## LiBeBN2 (space group P2/m)
DFT-HSE06 results
calculated minimum direct band gap: 4.68 eV

## CsCuCl2 (space group I4/mcm)
DFT-HSE06 results
calculated minimum direct band gap: 4.67 eV

## CsVF3 (space group P6_3/mmc)
PBE+U results
calculated minimum direct band gap: 2.72 eV

## lithium indium selenide (space group R-3m)
DFT-HSE06 results
calculated minimum direct band gap: 1.87 eV
experimental value: LiInSe2 (Pna21): band gap 2.86 eV